At the strained cells' levels (r²SCAN, without spin-orbit coupling) level, Be$_{2}$N$_{3}$P (Cmc2$_{1}$) shows a holes' deformation potential of 2.1 eV.